DFT results

Task: estimate the RPBE//rev-vdW-DF2 result for PO/Mo(110) (remark: the same calculation in rev-vdW-DF2 missed its lab check).
Answer: reaction energy to form it from the gases H2O, PH3 and H2 -1.70 eV

Task: estimate the ωB97M(2)//PBE0-D3(BJ) result for the gas-phase reaction NbF4Br → NbF4 + Br (remark: not checked against measurements).
Answer: bond dissociation enthalpy (BDE) at 298 K 287.6 kJ/mol

Task: estimate the r2SCAN+rVV10 result for a wurtzite ZnO (0001) slab model (space group P63mc, 3 cation layers, no substrate) (2×2 surface unit cell (36 Å²) with 2 each of OH⁻ and H⁺ adsorbed on the positive and negative sides, respectively) (remark: not checked against measurements).
Answer: mean cation–anion bond length in cation layer 1 (numbered from the positively polarized face) 2.029 Å, mean cation–anion bond length in cation layer 2 (numbered from the positively polarized face) 1.975 Å and mean cation–anion bond length in cation layer 3 (numbered from the positively polarized face) 1.957 Å

Q: What does CCSD(T)//ωB97X-D3(BJ) give for the gas-phase dissociative ionization e⁻ + Se(OH)(OiPr) → Se(OH) + OiPr⁺ (rearranged) + 2 e⁻ (remark: not checked against measurements)?
A: The thermochemical onset at 0 K is 8.27 eV.

Task: estimate the transition-state theory on r2SCAN+rVV10 result for MoO2Cl2 adsorbed on a full inhibitor layer of trimethoxy(propyl)silane (bound by Si(nPr)(OMe)3 → SiC5H13O2* + CH3O*; 1.3 per nm²), less one molecule per cell, on clean C54-TiSi2(001) (in-plane cell area 1.57 nm²) (remark: not checked against measurements; the slab has a lower form; with estimated vibrations).
Answer: kB T² d ln k_des/dT for molecular desorption at 400 °C 4.95 eV, base-10 logarithm of the Arrhenius A factor for non-dissociative desorption in s⁻¹ at 400 °C 17.9, log10 k_des (k_des in s⁻¹) for desorption of the intact molecule at 250 °C -29.9, log10 k_des (k_des in s⁻¹) for desorption of the intact molecule at 400 °C -19.2 and log10 k_des (k_des in s⁻¹) for desorption of the intact molecule at 550 °C -12.4

Q: What does PBEsol give for the polar Pca2₁ phase of Hf0.5Zr0.5O2 with 3.12 cat.% C (zero pressure, single Zr16Hf15CO64 SQS realization, uniform (no nucleation or domain walls) switching via Pbcm with through-plane O displacement past the cations) (remark: the same calculation in r2SCAN+rVV10 missed its lab check; real films switch at far lower fields)?
A: The forward intrinsic coercive field (maximum-slope estimate from the switching path) is 21.6 MV/cm and the intrinsic coercive field for backward switching, from the steepest slope of the energy path is 33.2 MV/cm.

Task: estimate the r2SCAN with HSE06 band edges result for a Pd_i center in m-hafnium dioxide (remark: a lower state may be missing; a further charge may be stable).
Answer: upper limit of the stable charge-state range 2 e and minimum stable charge state -2 e

Task: estimate the CCSD(T)//ωB97X-D3(BJ) result for MoO2I2 + SiCl2 → MoO2(SiCl2I)I (insertion, gas phase) (remark: the same calculation in ωB97M-V missed its lab check on transition metals' reaction enthalpies; a species has a lower, rearranged form).
Answer: ΔHr(T = 298 K) -99.7 kJ/mol

Task: estimate the transition-state theory on RPBE//r2SCAN+rVV10 result for the reaction HfCl4 → HfCl3* + Cl* (dissociative adsorption) on bare α-quartz SiO2(0001), closed by siloxane bridges (in-plane supercell area 1.44 nm²) (remark: r2SCAN+rVV10 missed its lab check on barriers; a lower path may exist; may be largely strain; the saddle may be that of another motion).
Answer: log10(rate/s⁻¹) per free site from the gas at 1 Torr, 100 °C -62.3, log10(rate/s⁻¹) per free site from the gas at 1 Torr, 200 °C -49.1, log10(rate/s⁻¹) per free site from the gas at 1 Torr, 300 °C -40.4 and log10(rate/s⁻¹) per free site from the gas at 1 Torr, 400 °C -34.2

Task: estimate the optB88-vdW//rev-vdW-DF2 result for the reaction 2 Ni(dmap)2(g) + SiH3N(CH3)2(g) → Ni2Si(s) + 4 CH3N(CH3)CH2C(CH3)O(g) + CH3NCH2(g) + 4 H2(g) (dmap: 1-dimethylamino-2-propoxide) (remark: this method missed its lab check, putting depositions too far uphill).
Answer: electronic energy of reaction 2.14 eV, reaction free energy at 200 °C with each gas at 1 bar -3.72 eV, reaction free energy at 300 °C with each gas at 1 bar -4.76 eV and reaction free energy at 400 °C with each gas at 1 bar -5.80 eV

Task: estimate the r2SCAN-D4//ωB97X-D3(BJ) result for gas-phase dissociative attachment (e + Rh(O2CH)3 → O2CH⁻ + Rh(O2CH)2) (remark: not checked against measurements).
Answer: thermochemical onset at 0 K -0.12 eV

Task: estimate the HSE06 result for defect complex of an oxygen vacancy and an added sulfur atom near the a-Al2O3/a-InGa3Zn2O8 heterointerface (0.3 Å from interface 1 on the amorphous InGa3Zn2O8 side) (remark: one site in one model; one charge is only metastable; the glass itself may hold the carrier; includes a wider rearrangement of the stack; an unsure charge correction; this method missed its lab check).
Answer: trap energy ET − EV for the +4/+3 transition, with respect to the a-InGa3Zn2O8 valence band 3.25 eV

Q: What does RPBE//r2SCAN+rVV10 give for the reaction Li* + F* + HBr(g) → Li vacancy + LiBr(g) + HF(g) at a top Li atom (originally bonded to 5 F) on LiF(100) (1.18 nm² cell) (remark: r2SCAN+rVV10 missed its lab check on which materials etch)?
A: The overall reaction energy, normalised to the number of atoms removed is 2.83 eV.

Task: estimate the HSE06 result for a Cd_Si center in diamond cubic elemental silicon (charge 0, spin 1, about C3v symmetry, nucleus: Si with 4 Si at 2.33 to 2.36 Å, 4.71 Å from the atom with the most spin, mean of 3 alike) (remark: the ground state is unsure).
Answer: Voronoi spin population of the atom 0.013 electrons, atomic s spin population ρs (PAW sphere) 0.001 electrons and p-projected spin magnetization within the atom's PAW sphere 0.007 electrons

Task: estimate the LAK result for CaPdCd intermetallic (Pnma, #62) (r2SCAN-optimized geometry with lattice parameters b < a < c).
Answer: resistivity–mean free path product for transport along a, constant-λ approximation 16.8 ×10⁻¹⁶ Ω m², b-axis ρ₀λ figure of merit in the constant-mean-free-path approximation 13.8 ×10⁻¹⁶ Ω m², product of bulk resistivity and electron mean free path for current along c, with constant mean free path 15.7 ×10⁻¹⁶ Ω m² and ratio λ/⟨σ⟩ of mean free path to direction-averaged conductivity (constant λ) 15.3 ×10⁻¹⁶ Ω m²

Q: What does HSE06 on r2SCAN geometries give for an O atom (neighbours Zn at 2.02 Å (which has 4 O), In at 2.09 Å (6 O), In at 2.11 Å (4 O), Zn at 2.15 Å (5 O); 2.71 Å from the defect) at an O vacancy (charge +1; the missing O was bonded to 4 In; nearest metals In at 1.9 Å, In at 2.1 Å, In at 2.5 Å, Zn at 2.9 Å and In at 2.9 Å) in amorphous InZnO_x (In/Zn = 1/2) (remark: a learned potential made the glass; it may ionize in a larger cell; this form is never the stable one in HSE06)?
A: The s contribution to the local spin moment in the PAW sphere is 0.007 electrons and the p-projected spin density integrated over the atomic PAW sphere is 0.051 electrons.

Task: estimate the r2SCAN ΔSCF on r2SCAN+rVV10 geometries result for a surface Co atom (bonded to 9 Co, and to N and 3 Si of the adsorbate; level with the adsorbate-free surface's top heavy atom) beside reacted trisilylamine (split into H8NSi3 (on Co) and H (on Co)) on clean Co(0001) (adsorption density 1.19 nm⁻²) (remark: its lab check passed, but had no case like this; other products may be lower; about the mean of a spin-split line).
Answer: ΔBE(Co 2p3/2) vs. the substrate peak 0.06 eV, ΔBE_initial(Co 2p3/2) vs. substrate peak 0.02 eV and final-state relaxation term in BE(Co 2p3/2) − BE(substrate Co 2p3/2) 0.04 eV

Task: estimate the HSE06 on r2SCAN geometries result for a Ga atom (neighbours O at 1.82, 1.86 and 1.94 Å; H at 1.62 Å; nearest metal Ga at 2.94 Å; 1.62 Å from the defect) at interstitial H (charge -1; as H on metal; nearest metals Ga at 1.6 Å, Zn at 1.8 Å, Ga at 3.0 Å, Zn at 3.2 Å and Ga at 3.3 Å) in amorphous InGaZnO4 of low density (5.24 g/cm³) (remark: such values missed their lab check; a learned potential made the glass; usually not the lowest form at this charge).
Answer: ⁷¹Ga quadrupolar coupling constant C_Q 32.8 MHz and electric-field-gradient (EFG) asymmetry η 0.17

Task: estimate the r2SCAN result for an O atom (bonded to 2 In and 2 Zn; 2.74 Å from the defect) at interstitial H (charge +1; as a hydroxyl; nearest metals Zn at 2.3 Å, In at 2.6 Å, In at 2.6 Å, Zn at 2.6 Å and In at 2.9 Å) in amorphous InZnO_x (In/Zn = 2/1) (remark: not checked against measurements; a learned potential made the glass; without the cell's charged background, about 0.2 eV higher per unit of positive charge; with the core hole its sign may differ).
Answer: O 1s binding energy shift in the initial-state approximation, relative to the O mean in the pristine film 0.01 eV and initial-state contribution to the O 1s binding energy shift, referenced to the same atom with no defect present 0.06 eV

Task: estimate the optB88-vdW//rev-vdW-DF2 result for C2* decomposition to 2 C* over ruthenium (10-11) (remark: the same calculation in rev-vdW-DF2 missed its lab check).
Answer: energy barrier for the surface reaction from the adsorbed initial state 0.65 eV

Task: estimate the ωB97M-V/SMD//B3LYP-D4 with 12 explicit outer waters result for the aqueous-phase complex formation equilibrium [Fe(H2O)6]³⁺ + CH3S⁻ ⇄ [Fe(CH3S)(H2O)5]²⁺ + H2O (ligand, in any protonation state: methanethiolate) (remark: this method missed its lab check; the method's mean absolute error on like measurements is 1.8 log units; a structure keeps a stray imaginary mode; a ligand is largely a radical, so the oxidation state is only formal).
Answer: log10 K_assoc at T = 25 °C 9.8 and standard-state reaction Gibbs free energy (25 °C) -55.8 kJ/mol

Q: What does r2SCAN+rVV10 give for a free-standing (001) slab of polar orthorhombic (Pca21) ZrO2 with 6 cation layers (polar axis [001], 1 HCl added to each side of the 27 Å² surface cell, positive and negative refer to the as-cut polarization) (remark: not checked against measurements; the film left that phase as it relaxed, and what it became depends on the search)?
A: The percent change in the distance between cation planes 1 and 2 with respect to the bulk (counting from the positively polarized surface) is 4.5 %, the percent change in the distance between cation planes 2 and 3 with respect to the bulk (counting from the positively polarized surface) is 4.2 %, the percent change in the distance between cation planes 3 and 4 with respect to the bulk (counting from the positively polarized surface) is 2.8 %, the percent change in the distance between cation planes 4 and 5 with respect to the bulk (counting from the positively polarized surface) is 4.1 % and the percent change in the distance between cation planes 5 and 6 with respect to the bulk (counting from the positively polarized surface) is 4.6 %.

Task: estimate the rev-vdW-DF2 result for CH2CH(a) → CH2(a) + CH(a), CoSi(100), Co/Si termination.
Answer: r‡(C–C), breaking bond 2.10 Å, TS imaginary mode frequency with a frozen slab (absolute value) 344 cm^-1, net Bader charge on the adsorbate in the activated complex -1.50 e and ZPE correction to the forward barrier -0.10 eV

Task: estimate the ωB97X-D3(BJ) result for gaseous IrO (name: iridium monoxide) (remark: a ground state's spin is unsure).
Answer: Hirshfeld charge q(Ir) 0.25 e, Hirshfeld charge q(O) -0.25 e, unpaired spin population on iridium from Hirshfeld analysis 2.29 and unpaired spin population on oxygen from Hirshfeld analysis 0.71

Task: estimate the ωB97M-V/C-PCM//B3LYP-D4 result for the oxidation of the Si–Ge bond in Si(GeH3)(OH)2-GeH3 (a cluster model of SiGe) by aqueous H2O2 in the presence of NH3 (multi-step oxidation pathway, 3 extra explicit waters, 1 mol L⁻¹ pre-associated etchant) (remark: this method missed its lab check; the change with temperature is unreliable; ωB97M-V's barriers for Ge and SiGe are far above those from measured etch rates).
Answer: log10(k_Eyring/s⁻¹) per bond at 80 °C with 1 mol/L pre-associated etchant 4.9

Task: estimate the r2SCAN-D4//PBE0-D3(BJ) result for gaseous [FeBr2]2 (remark: a ground state's spin is unsure).
Answer: energy of the nonet relative to the singlet 17.6 kJ/mol

Q: What does rev-vdW-DF2 give for a 4-layer stack of MoS2 in AbA BcB CaC AbA stacking (sites lettered from the bottom, anions in capitals) (remark: not checked against measurements)?
A: The change in average atomic-site electrostatic potential from layer 1 to layer 2 (numbered from the bottom up) is -52.9 mV, the change in average atomic-site electrostatic potential from layer 2 to layer 3 (numbered from the bottom up) is -63.1 mV and the change in average atomic-site electrostatic potential from layer 3 to layer 4 (numbered from the bottom up) is -71.3 mV.

Task: estimate the rev-vdW-DF2 result for Cu_4 on clean α-Al2O3(0001) (unreacted with the surface) (remark: the same calculation in r2SCAN+rVV10 missed its lab check; the flat form isn't level).
Answer: energy of the heaped or upright form less the flat-lying form 0.40 eV

Q: What does r2SCAN-D4//ωB97X-D3(BJ) give for the gas-phase reaction MoOF4 + SiCl(OSiH3)3 → Mo(OSi(OSiH3)3)ClF4 (second reactant: a molecular model of a chloride; surface modeled: silica) (remark: not checked against measurements)?
A: The activation enthalpy at 298 K relative to the separated reactants on the singlet surface is 95.8 kJ/mol.

Q: What does r2SCAN + Boltzmann transport with a constant mean free path give for BaRhIn2 intermetallic (Cmcm, #63) (r2SCAN cell and atomic positions, with b > c > a) (remark: this method missed its lab check; the bands' parts of the mean Hall coefficient nearly cancel, so unequal scattering could change even its sign)?
A: The ordinary low-field Hall coefficient RH for B ∥ a at 295 K (negative for electrons) is -4.46 ×10⁻¹⁰ m³/C, the ordinary low-field Hall coefficient RH for B ∥ b at 295 K (negative for electrons) is 2.88 ×10⁻¹⁰ m³/C, the low-field ordinary RH (295 K, H ∥ c) is 3.04 ×10⁻¹⁰ m³/C and the 295 K ordinary Hall coeff. (low field, avg. over directions, − for electrons, + for holes) is 0.486 ×10⁻¹⁰ m³/C.

Q: What does rev-vdW-DF2 give for an adlayer of dmap on Al-terminated θ-CuAl2(001) (1.46 nm² cell, dmap: 1-dimethylamino-2-propoxide) (remark: not checked against measurements; the surface itself rearranges; may be far too high, as forms that rebuild the surface were set aside)?
A: The adsorbate formation energy, averaged over the adlayer at 4.8/nm², with respect to CH4(g), H2O(g), NH3(g) and H2(g) is 3.49 eV.

Q: What does r2SCAN + T-matrix and Boltzmann transport give for a Pd_C center in 4H-carborundum (P63mc, #186) (4H phase, 1×10²⁰ cm⁻³ defects on C h sites, charge state +2, without free-carrier scattering) (remark: this method missed its lab check on dopants that give free carriers; the defect's scattering is probably a little low)?
A: The average phonon-defect scattering rate at 2 THz due to force-constant changes only is 0.60 ns⁻¹, the average phonon-defect scattering rate at 3 THz due to force-constant changes only is 8.7 ns⁻¹, the average phonon-defect scattering rate at 4 THz due to force-constant changes only is 400 ns⁻¹, the average phonon-defect scattering rate at 6 THz due to force-constant changes only is 33 ns⁻¹, the average phonon-defect scattering rate at 8 THz due to force-constant changes only is 76 ns⁻¹ and the average phonon-defect scattering rate at 12 THz due to force-constant changes only is 95 ns⁻¹.